Simulation summary

compound	space group	method	states at the Fermi level [per eV per atom]
orthorhombic CoScB	Pnma, orthorhombic	r²SCAN	0.40